First-principles data

Compound  Symmetry  System  Method  Remark  Result  expt.
ScPtPdIn  F-43m  -  DFT (PBEsol)  -  elastic stiffness coefficient c44 73.99 GPa; Hill-averaged Poisson ratio 0.384  -
rock-salt LaN  Fm-3m  -  MACE-MPA-0 (machine-learned potential)  -  G_H 61.65 GPa; Hill-averaged Young's modulus 158.7 GPa; elastic stiffness coefficient c11 194.0 GPa; elastic stiffness coefficient c12 88.93 GPa; elastic stiffness coefficient c44 68.62 GPa; Hill-averaged Poisson ratio 0.287  -
trigonal LaZrSbO₆(112̄0) surface  P312, No. 149  slab thickness = 10.8 Å  r2SCAN meta-GGA  -  γ_surf 1.28 J/m²  -
tetragonal YZr₂Pd₉  P4/mmm, No. 123  neutral palladium vacancy (site 2 of 4), 24 atoms/cell  HISS  -  density of electronic states g(E) within roughly 0.4 eV on either side of the Fermi level 0.108 states/eV per atom  -
Sc5SeS5  C2/m  (100) surface, 16.4 Å film  v2-sregTM  -  work function φ 3.53 eV  -
Pt2SSe2Te  P21  sheet, 4 layers  DFT-LDA  doubtful  conduction band minimum below the vacuum level 5.53 eV  -
rhombohedral aluminium(0001) surface  R3̄m, No. 166  slab thickness = 14.0 Å  r2SCAN meta-GGA  -  work function φ 4.05 eV  Al (phase not stated): work function 4.25 eV (in vacuum)
monoclinic Hg₃ZrSe₂Br₆  P2₁/c, No. 14  -  r2SCAN meta-GGA  -  calculated maximum gap around the Fermi energy 2.435 eV; calculated E_gap (HOMO-LUMO) 2.435 eV  -
cubic BeZn₃Se₄  P4̄3m, No. 215  zinc-site antimony, 1 out of 12  DD-r2SCANH  doubtful  calculated maximum gap around the Fermi energy 1.521 eV  -
Ti₃In₂  -  (101̄1) slab, ~8 Å thick ({411} of the parent cubic lattice), outermost In replaced by Al  HSE06 hybrid DFT  -  density of electronic states g(E) within roughly 0.2 eV on either side of the Fermi level 0.441 states/eV per atom; spin polarization near E_F -23.82 %; maximum local spin moment 1.286 μ_B  -
tetragonal Ba₂MgAg₃Sn₄  P4̄m2, No. 115  neutral magnesium-on-silver antisite (5-fold site), 30-atom supercell, referenced to the pure elements  PET-MAD-S 1.6 (machine-learned potential)  -  formation energy -0.27 eV  -
orthorhombic NiBiTe(100) surface  Pmn2₁, No. 31  slab thickness = 11.9 Å  DFT (PBEsol)  -  work function φ 4.54 eV  -